DFT results

Within MACE-MPA-0 (machine-learned potential), Ta4IrPdNi2Si8 (space group Cm) (remark: doubtful: it relaxed to a cell whose proportions differ from the given one's by over 8%) is found to have a transverse sound velocity vt of the polycrystalline aggregate of 2.493 km/s and an elastic-constant Debye temperature TD of 339.9 K.
Within PBEsol, a P_S center (site 3 of 4) in AsCuPbS3 (space group Pmn2_1) (on 1 of 12 sublattice sites) is found to have a calculated width of the largest electronic gap close to EF of 0.774 eV and a calculated occupied-unoccupied gap of 0.000 eV. Experiment gives undoped AsCuPbS3 (orthorhombic, Pmn21) a band gap of 1.31 eV.
The (0001) surface of Au2Mg4Sn (space group R-3m) (thickness t = 7.7 Å) was studied in HSE06, where its density of states within about 0.2 eV of the Fermi energy equals 0.248 states/eV per atom.
Hf29Si18Sr (space group Cm) was studied in SCAN+rVV10, where its density of states within about 0.4 eV of the Fermi energy equals 0.469 states/eV per atom.
Within r2SCAN, the (11-20) surface of Pb3Sn2S2Se3 (space group R3m) (4.2 Å film) is found to have a surface energy σ of 0.16 J m⁻².
Pb4Mg2Ge2SeS7 (space group Fmm2) was studied in PBEsol, where its formation energy from the elements equals -0.65 eV atom⁻¹.
Co2La3Sn7 (space group P2/m) was studied in PBEsol, where its a-axis lattice constant equals 4.575 Å, its b-axis length equals 4.564 Å and its c lattice constant equals 13.88 Å.
A Cr_Zn center in ilmenite-type zinc metagermanate (on 1 of 8 sublattice sites) was studied in WC, where its largest atomic spin magnetic moment equals 3.471 Bohr magnetons.
strontium tungsten oxide (space group Cmc2_1) was studied in r2SCAN, where its cell volume per atom equals 13.5 Å³ per atom.
A neutral V_S center (site 3 of 8) in Cd3Hg2S8Zn3 (space group P3m1) (48-atom simulation cell) was studied in PBEsol, where its mean outward displacement of first-shell atoms from the defect site equals -0.583 Å and its maximum host-atom displacement Δr_max equals 0.612 Å.
MgMoSe4 (space group P2/c) was studied in TPSS, where its density of states within about 0.4 eV of the Fermi energy equals 0.417 states/eV per atom.
Within PBEsol, the (110) surface of Co2FeNi (space group P4mm) (thickness t = 5.2 Å) is found to have an average nearest-neighbor distance of 2.412 Å, a slab thickness between the outermost nuclei of 3.481 Å and a smallest interatomic separation of 2.385 Å.
The (100) surface of InAl5As6 (space group C2) (6.1 Å film) was studied in PBEsol, where its calculated Eg^dir equals 0.544 eV.
A neutral Co-on-As antisite in CoBiAsO5 (space group P-1) (32-atom cell) was studied in r2SCAN, where its mean outward displacement of first-shell atoms from the defect site equals 0.139 Å and its maximum host-atom displacement Δr_max equals 0.198 Å.
Au2O8SSe (space group P-4) was studied in PBEsol, where its cell volume per atom equals 14.2 Å³ per atom.
germanium disulphide (space group P2_1/c) was studied in HSEsol, where its calculated energy gap equals 3.31 eV. When GeS2 (amorphous) is measured, the optical gap is 3.07 eV (298 K, Tauc gap).
A (010) slab of barium magnesium tetrafluoride (slab thickness of about 7 Å) was studied in OFR2, where its CBM depth below vacuum equals 1.24 eV.
Within r2SCAN, a Li_Ir center in IrPd7 (space group Fm-3m) (on 1 of 4 sublattice sites) is found to have an a-axis lattice constant of 7.788 Å, an average distance from the dopant site to its 12 nearest neighbors of 2.768 Å and a relative variation of the volume per atom of -0.001 %.
The (11-20) surface of Cd3S2Te3Zn2 (space group R3m) (thickness t = 6.4 Å) was studied in LDA, where its CBM depth below vacuum equals 4.05 eV.
Cl substituting for Se (site 1 of 3) in Hg2Zn6S5Se3 (space group R3m) (1 in 9) was studied in r²SCAN+D3(BJ) (remark: doubtful: it includes the strain energy of another functional's geometry), where its ΔE_sub equals 0.97 eV.
A Sn_Ga center in a sheet of GaIn3SSe3 (on 1 of 4 sublattice sites) was studied in r²SCAN+rVV10 (remark: doubtful), where its work function equals 4.65 eV.
A neutral Cs vacancy in CsNaPtAs2 (space group C2/c) (30-atom cell) was studied in r2SCAN, where its mean outward displacement of first-shell atoms from the defect site equals -0.173 Å and its maximum host-atom displacement Δr_max equals 1.361 Å.
The (10-11) surface of Mo6V (space group R-3m) (thickness t = 7.5 Å) was studied in HSE06, where its work function equals 4.05 eV.
Within HSE06, the (001) surface of Fe2Ni6Pd (space group C2/m) (thickness t = 21.4 Å) is found to have a calculated energy gap of 0.00 eV.